Computed values

Crystal & Symmetry & Method & Remark & Electronic density of states near the Fermi level (within about 0.2 eV) [states/eV per atom] \\
\hline
ordered ZrTa0.5Nb0.5Ge & #71 & LDA & doubtful: the average over energy may be far from the value at the Fermi level itself, and can even change the other way & 0.487 \\